First-principles data

compound & space group & system & theory & remark & defect formation energy [eV] \\
\hline
HfNi8Y3 & No. 160 & neutral Vac_Y center (next to 3 Hf, 12 Ni and 1 Y), 36-atom supercell, referenced to the pure elements & r2SCAN+rVV10 & - & 0.60 \\
AsGaInSb & No. 31 & neutral Vac_As center, 32-atom supercell, referenced to the pure elements & BEEF-vdW & doubtful: it includes the strain energy of another functional's geometry & 1.89 \\
Co17Y2 & No. 166 & neutral Vac_Co center (10-fold site), supercell of 38 atoms, under cobalt-rich conditions & PBEsol & - & 1.57 \\
Al2CuIr2NiZr2 & No. 115 & neutral Ir_Al center, 32-atom supercell, referenced to the pure elements & N12 & doubtful: it includes the strain energy of another functional's geometry & 1.33 \\
FrRbSb3 & Fmmm & neutral Rb vacancy, 30-atom cell, from the pure elements & HSE06 & doubtful: it includes the strain energy of another functional's geometry & 2.11 \\
KPPb & No. 186 & neutral K_Pb center, 24-atom supercell, referenced to the pure elements & vdW-DF2 & doubtful: it includes the strain energy of another functional's geometry & 1.16 \\
GaSSe & No. 1 & neutral Vac_Se center (2-fold site), 36-atom supercell, referenced to the pure elements & PBEsol & - & 0.60 \\
Ga4MgV2 & No. 139 & neutral Va_Ga center, 28-atom supercell, referenced to the pure elements & r2SCAN & - & 1.32 \\
Mg2O6SbSc & No. 146 & neutral Vac_Sb center, 40-atom supercell, referenced to the pure elements & PBEsol & - & 13.15 \\
CdAl2SnO6 & P-3m1 & neutral O vacancy (next to 1 Al), 30-atom cell, from the pure elements & LAK & doubtful: it includes the strain energy of another functional's geometry & 3.10 \\
N8Sc5Y3 & No. 12 & neutral Cu_i center, 32-atom supercell, referenced to the pure elements & SevenNet-0 (machine-learned potential) & - & 4.03 \\
Cu7O12Y & No. 204 & neutral Vac_Cu center (6-fold site), 40-atom supercell, referenced to the pure elements & r2SCAN & - & 3.95 \\
TaNb2Si2 & P4/mbm & neutral Ta vacancy, 30-atom cell, from the pure elements & r2SCAN+D3(BJ)+SOC & - & 2.50 \\
AgAuS2 & C2/m & neutral Au vacancy, 36-atom cell, from the pure elements & r2SCAN & - & 2.28 \\
Be2Hg2STe3 & No. 25 & neutral S_Te center (next to 2 Be), 32-atom supercell, referenced to the pure elements & r2SCAN & - & -0.57 \\
Al2C2Ta3Zr & No. 156 & neutral Ta_Al center (next to 6 Al and 6 Ta), 32-atom supercell, referenced to the pure elements & PET-MAD-S 1.6 (machine-learned potential) & - & 1.05 \\
N2OSnTi4 & No. 187 & neutral Vac_Ti center (3-fold site), 32-atom supercell, referenced to the pure elements & LDA & doubtful: it includes the strain energy of another functional's geometry & 2.60 \\
Nb15Ta & No. 65 & neutral Vac_Nb center (site 3 of 7), supercell of 32 atoms, under niobium-rich conditions & PBEsol & - & 3.01 \\
AsGa4InSb4 & No. 8 & neutral Vac_Ga center (next to 1 As and 3 Sb), 30-atom supercell, referenced to the pure elements & GAM & doubtful: it includes the strain energy of another functional's geometry & 1.66 \\
Ga2InTe4 & No. 82 & neutral Vac_Te center, 35-atom supercell, referenced to the pure elements & HSE06 & doubtful: it includes the strain energy of another functional's geometry & -1.51 \\
As6GaIn6N & No. 8 & neutral Vac_As center (site 3 of 6), 42-atom supercell, referenced to the pure elements & LDA & doubtful: it includes the strain energy of another functional's geometry & 2.34 \\
Bi2PdZr6 & No. 157 & neutral Vac_Zr center (14-fold site), 27-atom supercell, referenced to the pure elements & PBEsol & - & 2.49 \\
AlAsIn2Sb2 & No. 6 & neutral Sb_In center (site 4 of 4), 24-atom supercell, referenced to the pure elements & r2SCAN & - & 1.71 \\
Cd2O6SiSn & No. 146 & neutral Vac_O center (next to 1 Si), 40-atom supercell, referenced to the pure elements & PBEsol & - & 3.85 \\